We ran r²SCAN on Mo on W's site in amorphous Ni55W45 (mean over sites) (remark: a learned potential made the glass) and found that its QB(Mo) is 0.41 e, its V_Bader(Mo) is 14.7 Å3, its magnetic moment of Mo is 0.0 μB and its dNN of Mo is 2.52 Å.
When wurtzite GaN alloyed with Zn and Si at 12.5% and 12.5% of the cation sites, respectively (unstressed single-domain crystal, disorder represented by a single Ga₃₆Zn₆Si₆N₄₈ quasirandom cell) is calculated with r²SCAN (remark: not checked against measurements), the stiffness tensor element c11 is 353 GPa, the stiffness tensor element c12 is 131 GPa, the stiffness tensor element c13 is 97 GPa, the stiffness tensor element c33 is 388 GPa and the stiffness tensor element c44 is 95 GPa.
When the gas-phase ion-pair formation e⁻ + SbEt3 → SbEt2⁻ + C2H5⁺ + e⁻ is calculated with CCSD(T)//ωB97X-D3(BJ) (remark: not checked against measurements), the thermochemical threshold at 0 K is 9.43 eV.
We ran DD-r²SCAN on the Nᵢ–Hᵢ center in m-HfO₂ (spin-polarized, total moment 1 μB at charge state +3 and 0 μB at charge state +2, not the lowest-energy structure but a metastable one at charge state +2) (remark: the pair isn't bound at some charges; such values missed their lab check) and found that its Franck–Condon shift dFC in charge state +3, from the geometry of charge state +2 is 1.94 eV, its Huang–Rhys S of the final charge state +3 after a vertical transition at the geometry of charge state +2 is 57, its effective mode energy in charge state +3, one-dimensional +3/+2 configuration coordinate is 31 meV, its Franck–Condon shift dFC in charge state +2, from the geometry of charge state +3 is 2.09 eV, its Huang–Rhys S of the final charge state +2 after a vertical transition at the geometry of charge state +3 is 41 and its effective mode energy in charge state +2, one-dimensional +3/+2 configuration coordinate is 47 meV.
We ran transition-state theory on rev-vdW-DF2 on a single Pt adatom on bare β-Mo2N(001) (remark: the same calculation in r2SCAN+rVV10 missed its lab check on barriers) and found that its hopping rate per path in the second easiest direction at 25 °C is 9.9e-18 s⁻¹, its hopping rate per path in the second easiest direction at 100 °C is 8.7e-12 s⁻¹, its hopping rate per path in the second easiest direction at 250 °C is 5.2e-05 s⁻¹ and its hopping rate per path in the second easiest direction at 400 °C is 0.30 s⁻¹.
We ran ωB97X-D3(BJ) on gaseous InH3(py)⁺ (doublet, in loosely held pieces, cation of: trihydrido(pyridine)indium) and found that its zero point energy (ZPE) is 3.097 eV.
When Cu on Ge's site in zinc-blende GeSi (space group F-43m) (ordered model, charge -1, no free-carrier scattering, 1e20 defects/cm³) is calculated with r²SCAN + T-matrix and Boltzmann transport (remark: this method missed its lab check on dopants that give free carriers; rough, as its electronic state depends on the k-points; the real, disordered material conducts heat much less well; sensitive to a small gap between the defect's levels), the average rate of phonon scattering by defects at 0.5 THz is 0.27 ns⁻¹, the average rate of phonon scattering by defects at 1 THz is 7.3 ns⁻¹, the average rate of phonon scattering by defects at 1.5 THz is 120 ns⁻¹, the average rate of phonon scattering by defects at 2 THz is 220 ns⁻¹, the average rate of phonon scattering by defects at 3 THz is 79 ns⁻¹ and the average rate of phonon scattering by defects at 4 THz is 67 ns⁻¹.
When Ti₂Cu (space group No. 139) (r²SCAN geometry) is calculated with LAK + Boltzmann transport with a constant mean free path (remark: the same calculation in r2SCAN missed its lab check), the 1/(e·abs(mean RH)) at 295 K is 1.34 ×10²² cm⁻³ and the Hall mobility at 295 K divided by the mean free path in nm is 2.55 cm² V⁻¹ s⁻¹.
When V on Sn's site in rutile SnO2 (space group P42/mnm) (charge +1, no free-carrier scattering, 1e20 defects/cm³, averaged over directions) is calculated with HSE06 (partly with r²SCAN force constants) + T-matrix and Boltzmann transport (remark: the same calculation in r2SCAN missed its lab check on dopants that give free carriers; the defect's scattering is probably a little low; the change in the bonds probably reaches beyond the atoms calculated; rough, as an atom is too loosely held to be harmonic), the lattice thermal conductivity κL at 200 K is 54.8 W/(m·K), the lattice thermal conductivity κL at 400 K is 27.5 W/(m·K) and the lattice thermal conductivity κL at 600 K is 18.4 W/(m·K).
When Ge_Ta in a-TaN (site average) is calculated with PBEsol on r²SCAN geometries (remark: not checked against measurements; a learned potential made the glass; some hops don't start from their lowest state; some hops end in hardly any well; the glass settled further at some sites; sites were chosen for an easy hop of the host's atom), the activation barrier for a jump into an adjacent vacant Ta site is 0.37 eV.
When the Co–Pb pair (neutral atoms, isolated) (lowest-lying state found, measured from the free-atom dissociation limit) is calculated with scalar-relativistic LDA (remark: not checked against measurements; lacks spin-orbit coupling, which matters here), the interaction energy at a separation of 1.6 Å is 9.546 eV, the interaction energy at a separation of 1.8 Å is 1.278 eV, the interaction energy at a separation of 2 Å is -2.208 eV and the interaction energy at a separation of 2.2 Å is -3.367 eV.
We ran HSE06 on r²SCAN+rVV10 geometries on antipolar orthorhombic Pbca ZrO₂ with cation fractions of 3.12% yttrium and 3.12% tantalum (stress-free, Zr₃₀YTaO₆₄ SQS supercell, one configuration) (remark: not checked against measurements) and found that its highest occupied level relative to that of the polar Pca2_1 phase, aligned at the anions is -0.13 eV and its conduction band edge relative to that of the polar Pca21 phase, with levels aligned at the anions is -0.12 eV.
When PF* on mixed Ru/Si-terminated RuSi(110) (CsCl structure) is calculated with rev-vdW-DF2 (remark: this method missed its lab check), the energy of formation from HF(g), PH₃(g) and H₂(g) is -1.17 eV.
When an O atom (neighbours Ga at 1.84 Å (which has 3 O), Zn at 1.92 Å (4 O), Zn at 2.16 Å (4 O); 3.21 Å from the defect) at an O vacancy (charge +1; the missing O was bonded to 1 Ga and 3 Zn; nearest metals Ga at 1.6 Å, Zn at 2.3 Å, Zn at 2.4 Å, Zn at 2.5 Å and Ga at 3.5 Å) in amorphous Ga-Zn oxide (Ga:Zn = 1:2) is calculated with HSE06 on r²SCAN geometries (remark: not checked against measurements; a learned potential made the glass; this form is never the stable one in HSE06), the ¹⁷O isotropic hfcc is -37.0 MHz, the principal ¹⁷O hyperfine coupling constant of smallest magnitude is -24.8 MHz, the intermediate-magnitude principal value of the ¹⁷O hyperfine tensor is -25.0 MHz and the ¹⁷O hyperfine principal value (largest in magnitude) is -61.2 MHz.
When an O atom (bonded to 1 In, 1 Ga and 1 Zn at 1.84 to 2.05 Å) (the higher in coupling of 2 such) in low-density a-InGaZnO₄ (ρ = 4.75 g/cm³) (undefected host, quenched structure no. 5) is calculated with r²SCAN with semicore states (remark: such values missed their lab check; a learned potential made the glass), the electric quadrupole coupling constant C_Q of the O-17 nucleus is 5.51 MHz.
When an O atom (bonded to 4 In; 3.32 Å from the defect) at an O vacancy holding two H (charge +2; as one H on metal and a hydroxyl; the missing O was bonded to 2 In and 2 Zn; nearest metals In at 2.0 Å, Zn at 2.1 Å, In at 2.7 Å, Zn at 3.3 Å and Zn at 3.4 Å) in amorphous InZnO_x (In/Zn = 2/1) is calculated with r²SCAN (remark: such values missed their lab check; a learned potential made the glass), the electric quadrupole coupling constant C_Q of the O-17 nucleus is -2.35 MHz and the electric-field-gradient (EFG) asymmetry η is 0.44.